Simulation summary

Q: What does r2SCAN-D4//ωB97X-D3(BJ) give for the reaction W(CO)(PH3)(g) + e⁻ → W(PH3)(g) + CO⁺(g) + 2e⁻ (remark: not checked against measurements; a ground state's spin is unsure)?
A: The E_th (thermochemical, 0 K) is 16.23 eV.